When a 2D form of rhombohedral diantimony triselenide in R-3m (1-layer slab) is calculated with LDA, the cleavage energy is 0.3 J/m².
We ran PBE on NiNbSi(110) surface in F-43m (10.0 Å thick film) and found that its surface energy is 1.8 J/m².